Simulation summary

Compound & Symmetry & Case & Method & Remark & Result \\
\hline
layered hexagonal (held flat) AlN with O on 6.25% of the anion sites and compensating vacancies on 2.08% of the cation sites & - & clamped to the wurtzite phase's (0001) plane at -1% biaxial strain, Al47N45O3 cell & r2SCAN+rVV10 & not checked against measurements & unit-cell dimension a 3.073 Å; cell length c 4.436 Å \\
tetragonal NbP & I4$_1$md & isolated 0.67 nm thick (100) slab, 4 atomic layers, with 2.6 Cl atoms/nm² adsorbed in an ordered layer on the top face, 300 K, current along [001] & PBEsol + non-self-consistent spin-orbit coupling on rescaled r2SCAN geometries & not checked against measurements & width-normalized ballistic conductance 2.04 G₀/nm; Sharvin conductance per unit area 0.238 ×10¹⁵ S/m²; bulk-normalized ballistic conductance per area 9.54; conductivity normalised by its bulk value at the same constant τ 7.38; ballistic conductance ratio G/G$_{clean}$ (same crystallographic direction) 0.889 \\
HF + Sn(OH)$_3$(NHSnF$_3$) reaction yielding SnF$_4$ + Sn(OH)$_3$(NH$_2$) in water & - & undissociated molecules at 1 mol/L in pure water, no explicit solvent & ωB97M-V/C-PCM//B3LYP-D4 & checked against only a few measurements & free-energy change ΔG from reactants to products at 25 °C -3.3 kJ/mol \\
amorphous In-Zn oxide (In:Zn = 5:1) & - & In atom (neighbours O at 2.10, 2.12, 2.15, 2.18 and 2.23 Å; nearest metal In at 3.04 Å; 2.2 Å from the defect) at an O vacancy with one H 3.6 Å away (charge 0; as H on metal; the missing O was bonded to 4 In; the metals nearest to the vacant site are In at 2.0 Å, In at 2.2 Å, In at 2.4 Å, In at 2.5 Å and In at 3.5 Å) & r²SCAN & not checked against measurements; a learned potential made the glass; it may ionize in a larger cell; this method's Ga and In couplings were 30 to 70% too small in two measured radicals; the isotropic part lacks core polarization; this form is never the stable one in HSE06 & a$_{iso}$(¹¹⁵In) 765 MHz; principal hyperfine parameter A$_{ii}$ of ¹¹⁵In (smallest in magnitude) 732 MHz; middle eigenvalue of the In-115 hyperfine matrix (ordered by magnitude) 732 MHz; principal hyperfine parameter A$_{ii}$ of ¹¹⁵In (largest in magnitude) 833 MHz \\
HF$_2$⁻ attack on cluster-modeled low-k organosilicate (Si(OH)$_3$-CH$_3$) in water with Si-C bond rupture & - & 4 further explicit waters, etchant at 1 mol/L, associative path & PBE0-D3(BJ)/SMD//B3LYP-D4 & this method missed its lab check & overall free-energy barrier ΔG‡ (25 °C, largest climb from the reactants or any earlier minimum) 154.6 kJ/mol; log10 k (Eyring, per bond, k in s⁻¹, 25 °C, 1 M etchant) -14.3 \\
a-SiO$_2$ terminated by OH at an areal density of 4.1 nm⁻² & - & band of the bend of CH bonded to two C and Hf (the 6th highest in wavenumber of 6 such; 3 modes per cell) at the reacting site after the step O-H* + (O)2Hf(C5H5)(NMe2)* → (O)3Hf(C5H5)* + HNMe2 (earlier: HfCp(NMe2)3 binds at O-H and loses NMe2 as HNMe2, then the grafted group loses NMe2 as HNMe2 to another O-H), 1.5 nm² cell & r2SCAN+rVV10 & not checked against measurements; one small patch, and a learned potential made the glass; the product may have lower forms & I$_{IR}$ per cell (E ⊥ surface) 120 km/mol \\
cubic Ag & Fm-3m & isolated 1.19 nm thick (111) slab, 5 atomic layers, with 6.9 O atoms/nm² adsorbed in an ordered layer on the top face & PBEsol on rescaled r2SCAN geometries & not checked against measurements & adsorption energy per O atom relative to ½ O$_2$ (negative = bound, no ZPE) -0.09 eV \\
reaction Rh(acac)3(g) + 9 N2H4(g) → Rh(s) + 6 CO(g) + 21/2 H2(g) + 9 N2(g) + 9 CH4(g) & - & acac: acetylacetonate & ωB97M(2) with measured sublimation enthalpies & the same calculation in ωB97M-V missed its lab check & ΔH(298 K) of reaction -11.15 eV \\
the aqueous cleavage of the Zn-O bond of Zn(OH)(H2O)2-OZn(OH)(H2O)2 (a cluster model of an oxide of In, Ga, Zn or Sn, such as IGZO or ITO) by acid hydrolysis with H3O⁺ & - & 3 further explicit waters, etchant at 1 mol/L, hydrolysis & r2SCAN-D4/SMD//B3LYP-D4 & this method missed its lab check; includes the metal's uptake of water; the metal may hold too few waters; forms with a further bridge, which can be much lower, were left out & Gibbs free energy of the reactant complex relative to the separated reactants at 25 °C -57.9 kJ/mol; Gibbs free energy of activation for Zn–O bond cleavage at 25 °C relative to the separated reactants -24.9 kJ/mol \\
O vacancy near the interface of orthorhombic HfO$_2$(100) on amorphous SiO$_2$ & - & 5.7 Å into the orthorhombic HfO2 from interface 2, at a site bonded to 3 Hf & HSE06 & one site in one model; this method missed its lab check & isotropic Hf-177 hyperfine coupling constant of the atom with the largest spin density, charge state -1 -7.4 MHz \\
borosilicate glass with four B to 15 Si (modelled as Si30B8O72) & - & reaction Si-O + H2 → Si-H + H-O of one molecule with one Si-O bond, at one 1.63 Å bond picked as typical, with the attacked Si bonded to 4 O, and the leaving O to 2 Si at an angle of 126° to the bond & r2SCAN on r2SCAN+rVV10 geometries & not checked against measurements; the glass is a bond-switching model & reactant complex energy with respect to the isolated molecule and the empty glass 0.02 eV \\
cubic BaZrO$_3$ & Pm-3m & decohesion between adjacent (110) planes, cubic perovskite structure, a cut that shares one atomic plane's atoms between the two sides, with O outermost on both sides & r²SCAN & this cut was chosen for its relaxed work, and a flat one may break fewer bonds & rigid-body separation energy E$_{sep}$ at a crack opening of 1.4 Å 3.146 J/m^2; rigid-body separation energy E$_{sep}$ at a crack opening of 1.9 Å 3.823 J/m^2; rigid-body separation energy E$_{sep}$ at a crack opening of 2.6 Å 4.289 J/m^2; rigid-body separation energy E$_{sep}$ at a crack opening of 3.6 Å 4.520 J/m^2; decohesion energy for complete rigid separation 4.616 J/m^2 \\